Simulation summary

With PBEsol, we obtain for a neutral Ga<sub>Al</sub> center in EuGa<sub>2</sub>Al<sub>2</sub> [I4/mmm] (25-site supercell) a mean radial displacement of the defect's first coordination shell (positive outward) of -0.001 angstrom and a largest displacement of a host atom of 0.026 angstrom. Calculations on a neutral Fe vacancy (13-fold site) in Fe6BSi2 [P31m] (27-atom cell) with r²SCAN yield a mean radial displacement of the defect's first coordination shell (positive outward) of -0.039 angstrom and a largest displacement of a host atom of 0.108 angstrom. With r²SCAN, we obtain for a neutral V<sub>Ta</sub> center (site 1 of 3) in Ta<sub>3</sub>Mo<sub>3</sub>C<sub>4</sub> [P4mm] (40-site supercell) a mean radial displacement of the defect's first coordination shell (positive outward) of 0.047 angstrom and a largest displacement of a host atom of 0.360 angstrom. With r²SCAN, we obtain for a neutral v<sub>V</sub> center in VMnGa [I4mm] (27-site supercell) a mean radial displacement of the defect's first coordination shell (positive outward) of -0.021 angstrom and a largest displacement of a host atom of 0.151 angstrom. With r²SCAN, we obtain for a neutral Ga<sub>Al</sub> center (site 3 of 3) in Ba<sub>2</sub>Ga<sub>3</sub>Al<sub>4</sub>Ge [P-4m2] (40-site supercell) a mean radial displacement of the defect's first coordination shell (positive outward) of -0.006 angstrom and a largest displacement of a host atom of 0.029 angstrom. Calculations on a neutral Cu<sub>Ga</sub> center in CuGaSnSe<sub>4</sub> [I-4] (35-site supercell) with r²SCAN yield a mean radial displacement of the defect's first coordination shell (positive outward) of -0.036 angstrom and a largest displacement of a host atom of 0.067 angstrom. With r²SCAN, we obtain for a neutral V<sub>Co</sub> center (next to 2 Fe and 6 Mn) in Mn<sub>5</sub>FeCo<sub>6</sub> [Cmmm] (36-site supercell) a mean radial displacement of the defect's first coordination shell (positive outward) of -0.062 angstrom and a largest displacement of a host atom of 0.079 angstrom. Calculations on a neutral Sn<sub>Pt</sub> center (site 4 of 4) in Pt<sub>9</sub>ZnSn<sub>2</sub> [P4/mmm] (24-site supercell) with r²SCAN yield a mean radial displacement of the defect's first coordination shell (positive outward) of 0.038 angstrom and a largest displacement of a host atom of 0.235 angstrom. Calculations on a neutral V<sub>Se</sub> center (site 1 of 3) in ordered PbS<sub>0.375</sub>Se<sub>0.375</sub>Te<sub>0.25</sub> [Pm] (32-site supercell) with r²SCAN (remark: doubtful: the cells may differ in a second way, such as a distortion that only some of them made, so their differences needn't come from the stated change) yield a mean radial displacement of the defect's first coordination shell (positive outward) of -0.106 angstrom and a largest displacement of a host atom of 0.274 angstrom. With rVV10, we obtain for a neutral V-on-Nb antisite (site 1 of 2) in Nb2WVS8 [Pmm2] (24-atom cell) a mean radial displacement of the defect's first coordination shell (positive outward) of -0.064 angstrom and a largest displacement of a host atom of 0.066 angstrom. Calculations on a neutral As<sub>In</sub> center (site 6 of 6) in In<sub>6</sub>P<sub>2</sub>As<sub>3</sub>Sb [P1] (24-site supercell) with r²SCAN yield a mean radial displacement of the defect's first coordination shell (positive outward) of -0.030 angstrom and a largest displacement of a host atom of 0.128 angstrom. With r²SCAN, we obtain for a neutral V<sub>Co</sub> center (14-fold site) in FeCo<sub>4</sub>Ga<sub>3</sub> [P4/mmm] (32-site supercell) (remark: doubtful) a mean radial displacement of the defect's first coordination shell (positive outward) of -0.032 angstrom and a largest displacement of a host atom of 0.066 angstrom. With r²SCAN, we obtain for a neutral Al vacancy in Zn3Ga3Al [R-3] (28-atom cell) a mean radial displacement of the defect's first coordination shell (positive outward) of -0.108 angstrom and a largest displacement of a host atom of 0.308 angstrom. With r²SCAN, we obtain for a neutral V<sub>O</sub> center (next to 5 Li and 1 Ta) in Li<sub>3</sub>TaO<sub>4</sub> [I-43m] (32-site supercell) a mean radial displacement of the defect's first coordination shell (positive outward) of 0.064 angstrom and a largest displacement of a host atom of 0.157 angstrom. Calculations on a neutral V<sub>Mg</sub> center (site 1 of 3) in ordered Mg<sub>0.375</sub>Cd<sub>0.25</sub>Zn<sub>0.375</sub>S [Pm] (32-site supercell) with r²SCAN yield a mean radial displacement of the defect's first coordination shell (positive outward) of 0.094 angstrom and a largest displacement of a host atom of 0.287 angstrom. With r²SCAN, we obtain for a neutral Hg<sub>Cd</sub> center (site 4 of 4) in ordered Mg<sub>0.125</sub>Cd<sub>0.5</sub>Hg<sub>0.375</sub>S [P3m1] (48-site supercell) a mean radial displacement of the defect's first coordination shell (positive outward) of 0.021 angstrom and a largest displacement of a host atom of 0.029 angstrom.